Computed values

r²SCAN+rVV10 run on amorphous porous organosilicate (SiCOH) with a 2:3 molar ratio of methyl groups to silicon (Si27C18O45H54 structural model), reaction Si-O + HCl → Si-Cl + H-O of one molecule with one Si-O bond, at one 1.63 Å bond picked for a low transition state, with the attacked Si bonded to 3 O and 1 C, and the leaving O to 2 Si at an angle of 144° to the bond, before the molecule comes (remark: the glass is a bond-switching model) finished: Bader charge of the attacked Si = 3.16 e, Bader charge of the leaving O = -1.65 e
r²SCAN+rVV10 run on hydrogenated amorphous silicon carbonitride (SiCN:H) with 39% H (modelled as Si36N22C28H54), reaction Si-C + HF → Si-F + H-C of one molecule with one Si-C bond, at one 1.87 Å bond picked for a low transition state, with the attacked Si bonded to 4 C, and the leaving C to 1 H and 3 Si at angles of 85°, 104° and 123° to the bond, before the molecule comes (remark: the glass is a bond-switching model) finished: Bader charge of the attacked Si = 2.68 e, Bader charge of the leaving C = -2.07 e